When ordered Ti3Sn0.5Ge0.5N (space group Amm2) (1 + 1 superlattice) is calculated with r2SCAN meta-GGA, the calculated energy gap is 0.0 eV.